First-principles data

crystal & symmetry & system & functional & remark & Si-29 contact hyperfine constant [MHz] & b(²⁹Si) (A∥ = a + 2b) [MHz] \\
\hline
diamond cubic silicon & Fd$\bar{3}$m, #227 & manganese substitutional, charge 0, spin 3/2, about C3v symmetry, nucleus: Si with 4 Si at 2.35 to 2.37 Å, 3.84 Å from the atom with the most spin, mean of 6 alike & HSE06 & may be spin-contaminated; the isotropic part lacks core polarization & -3.09 & 0.53 \\